Calculations on zirconium indium nitride (Zr3InN) in Cmcm with r²SCAN yield a resistivity times mean free path along worst axis of 51.0 ×10⁻¹⁶ Ω m². With r²SCAN+rVV10, we obtain for sodium lithium osmium bromide (NaLiOsBr6) in P-31c a quadrupole coupling size (Li) of 0.013 MHz, a highest NQR line (Li) of 0.006 MHz, a field gradient Vzz (Br) of 38.5 ×10²¹ V/m², a field gradient's asymmetry (Br) of 0.35, a quadrupole coupling size (Br) of 287 MHz and a highest NQR line (Br) of 147 MHz. Calculations on francium magnesium sulfide (Fr2Mg3S4) in Ibam with r²SCAN+rVV10 yield a volume of 28.4 Å³ per atom. With r²SCAN+U, we obtain for CdV2(P2O7)2 in P-1 a mean Bader basin volume (Cd) of 16.0 Å³, a mean Bader basin volume (V) of 8.0 Å³, a mean Bader basin volume (P) of 2.8 Å³ and a mean Bader basin volume (O) of 14.8 Å³. Calculations on intermetallic Sc5Pt4Zn in P4/mmm with r²SCAN yield a volume of 17.8 Å³ per atom. With HSE, we obtain for cadmium zinc telluride (Cd7ZnTe8) in F-43m a calculated band gap with spin-orbit coupling of 1.31 eV. Calculations on lanthanum titanium selenide (La3TiSe6) in Cmc21 with r²SCAN+rVV10 yield a field gradient Vzz (Ti) of 5.46 ×10²¹ V/m², a field gradient's asymmetry (Ti) of 0.56, a quadrupole coupling size (Ti) of 32.6 MHz and a highest NQR line (Ti) of 6.76 MHz. With r²SCAN+rVV10, we obtain for potassium gold protactinium telluride (K2Au2PaTe4) in C2/m a mean Bader charge (K) of 0.81 e, a mean Bader charge (Au) of -0.52 e, a mean Bader charge (Pa) of 1.91 e and a mean Bader charge (Te) of -0.62 e. With r²SCAN, we obtain for intermetallic DyCd2 in P6/mmm a mean Bader charge (Dy) of 1.41 e and a mean Bader charge (Cd) of -0.71 e. With r²SCAN, we obtain for chromium manganese antimonide (CrMnSb2) in P-3m1 a reflectance (450 nm) of 45 %, a reflectance (550 nm) of 45 %, a reflectance (633 nm) of 45 % and a reflectance (650 nm) of 46 %. With r²SCAN+rVV10, we obtain for K2Li2PuSe4 in C2/m an electrons per atom (filled shells, K 3p) of 6.0, a band centre from the valence band top (filled shells, K 3p) of -13.34 eV, an electrons per atom (filled shells, Pu 6d) of 2.4, an electrons per atom (filled shells, Pu 5f) of 5.1, a band centre from the valence band top (filled shells, Pu 5f) of -1.26 eV and an electrons per atom (filled shells, Se 4p) of 4.9. Calculations on RbAg2TeCl8 in P-1 with r²SCAN+rVV10 yield an electron density of states mass of 7.1 m_e, an effective density of conduction states at 300 K of 4.8e+20 per cm³, a distance to the next conduction band of its spin of 2.05 eV, a hole mass of 0.97 m_e, a hole density of states mass of 5.2 m_e and an effective density of valence states at 300 K of 3e+20 per cm³. With r²SCAN, we obtain for intermetallic SrCaNi2 in Amm2 a reflectance (450 nm) of 50 %, a reflectance (550 nm) of 47 %, a reflectance (633 nm) of 49 % and a reflectance (650 nm) of 49 %. With r²SCAN, we obtain for SrCu4Au8 in I4/mmm a plasma frequency of 5.02 eV, a rms Fermi velocity of 7.91 ×10⁵ m/s, a resistivity times mean free path of 16.8 ×10⁻¹⁶ Ω m², a lowest plasma frequency of 4.32 eV, a highest plasma frequency of 5.34 eV and a resistivity times mean free path along best axis of 15.4 ×10⁻¹⁶ Ω m². Calculations on intermetallic V2RhAl2 in I4/mmm with r²SCAN yield an absorption of a small sphere in water (400 to 700 nm) of 12 μm²/μm³ and an absorption of a small sphere in water (700 to 1350 nm) of 5.9 μm²/μm³. With r²SCAN, we obtain for AgAu4Sb in Cmmm an absorption of a small sphere in water (400 to 700 nm) of 16 μm²/μm³ and an absorption of a small sphere in water (700 to 1350 nm) of 3.9 μm²/μm³. With r²SCAN+rVV10, we obtain for intermetallic La2MgNiBi in P4/mmm an interband ε2 (0.5 eV) of 31, an interband ε2 (0.75 eV) of 17, an interband ε2 (1 eV) of 17, an interband ε2 (1.25 eV) of 13, an interband ε2 (1.5 eV) of 15 and an interband ε2 (2 eV) of 20. Calculations on magnesium cadmium selenide (MgCdSe2) in P3m1 with r²SCAN+rVV10 yield an electron mass (in the ab plane) of 0.15 m_e and an electron mass (along c) of 0.13 m_e. With r²SCAN+rVV10, we obtain for cesium osmium chloride (CsOsCl6) in R-3m a nearest neighbours (Os–Cl) of 2.31 Å and a nearest neighbours (Cs–Cl) of 3.54 Å. Calculations on cobalt manganese protactinium oxide (CoMnPa2O8) in I-4 with r²SCAN+U yield a site moments (Co) of 2.91 μB and a site moments (Mn) of -3.26 μB. With r²SCAN + spin-orbit coupling, we obtain for monazite-type SrSeO4 a r2SCAN gap with the coupling of 4.67 eV. Calculations on C24H24N2O8 in P-1 with r²SCAN+rVV10 shifted to the HSE06 gap yield an onset of direct absorption at 1 per μm of 3.32 eV, a calculated onset above band gap of 0.07 eV, an onset of direct absorption at 10 per μm of 3.52 eV, a direct absorption at 589 nm of 0.00 per μm and an efficiency of an ideal solar cell 0.5 μm thick by direct absorption of 2.0 %. Calculations on cesium sodium protactinium bromide (CsNaPaBr6) in P-31c with r²SCAN+rVV10 yield a magnetisation of 0.031 T. With r²SCAN, we obtain for tungsten platinum silicide (WPt2Si3) in Pmc21 an elastic constant (C11) of 338 GPa, an elastic constant (C12) of 168 GPa, an elastic constant (C13) of 145 GPa, an elastic constant (C22) of 371 GPa, an elastic constant (C23) of 108 GPa and an elastic constant (C33) of 387 GPa. Calculations on manganese palladium telluride (MnPd2Te2) in Ibam with r²SCAN yield a field gradient Vzz (Mn) of 1.73 ×10²¹ V/m², a field gradient's asymmetry (Mn) of 0.33, a quadrupole coupling size (Mn) of 13.8 MHz, a highest NQR line (Mn) of 4.06 MHz, a field gradient Vzz (Pd) of -2.11 ×10²¹ V/m² and a field gradient's asymmetry (Pd) of 0.04. Calculations on intermetallic ZrCo6Sn6 in P6/mmm with r²SCAN yield a states at Fermi level with spin-orbit coupling of 0.34 per eV per atom. With r²SCAN, we obtain for platinum boride (PtB) in P-3m1 an interband ε2 (3 eV) of 14 and an interband ε2 (5 eV) of 9.2. With r²SCAN + spin-orbit coupling, we obtain for Ti4CrPd3 in P4/mmm a magnetic anisotropy constant of -0.14 MJ/m³, a magnetic anisotropy energy of -0.11 meV per magnetic atom and a spin magnetisation of 0.29 T. With r²SCAN+rVV10, we obtain for ClO2 in Pbca a formation energy of 0.08 eV per atom. With r²SCAN, we obtain for zirconium niobium indium carbide (Zr2Nb4In3C3) in C2/c a volume of 16.5 Å³ per atom. Calculations on Nb3RhC in Cmcm with r²SCAN yield a unscreened plasma energy of free electrons of 3.62 eV, a least unscreened plasma energy over polarisations of 3.35 eV, a lowest plasmon of 20.76 eV, a plasmonic quality −ε1/ε2 at 633 nm of 0.05, a sunlight absorbed by an opaque piece of 39 % and a daylight through a 10 nm film of 19 %. With HSE, we obtain for strontium thulium tungsten oxide (Sr2TmWO6) in C2/m (remark: 4f levels left out) a calculated band gap of 1.22 eV.